Crystal	System	Method	Remark	Isotropic hyperfine constant a of yttrium-89 [MHz]	⁸⁹Y uniaxial hyperfine constant (A∥ − a_iso)/2 [MHz]
bixbyite yttria	O_i-Al_Y, charge +1, spin 1/2, on the Y site with 6 O at a mean 2.28 Å, about C1 symmetry, nucleus: Y with 6 O at 2.22 to 2.36 Å, 2.32 Å from the atom with the most spin	HSE06	this charge is never the stable one; the isotropic part lacks core polarization	5.58	0.15